Simulation summary

| Formula | Space group | System | Method | Remark | Result |
|---|---|---|---|---|---|
| MnFeNi | I4mm | - | rVV10 | not the ground state | mean atomic volume 11.2 Å^3/atom |
| SnAlNi2Cu3Ag | Pmm2, #25 | periodic 1/1 multilayer | SevenNet-l3i5 (machine-learned potential) | - | bulk elastic modulus 127 GPa |
| ordered NbAs0.5P0.5 | Cm, #8 | - | SevenNet-0 (machine-learned potential) | - | formation energy -0.79 eV/atom |
| Pb2CGe | R3m, #160 | - | WC | - | mean atomic volume 25.6 Å^3/atom |
| Ni4PdFeMn2 | P-4m2, #115 | periodic 1/1 multilayer | DFT-PBEsol | - | mean atomic volume 11.6 Å^3/atom |
| ordered ReMoSSe2.5Te0.5 | P3m1, #156 | periodic 2/2 multilayer | PBE+D3(BJ) | - | mean atomic volume 19.3 Å^3/atom |
| AuNaRb2O | P4/mmm, #123 | - | SevenNet-l3i5 (machine-learned potential) | - | bulk elastic modulus 17 GPa |
| Zn3Hg2CdSe6 | Cm, #8 | - | DFT (r2SCAN) | - | mean atomic volume 25.9 Å^3/atom |